First-principles data

Q: What does r²SCAN give for a substitutional F impurity at the O site in rock-salt magnesium oxide (charge state +1)?
A: The q_Bader(Mg) averaged over 6 atoms 2.2 Å from the defect center is 1.67 e and the q_Bader(O) averaged over 9 atoms 2.9 Å from the defect center is -1.66 e.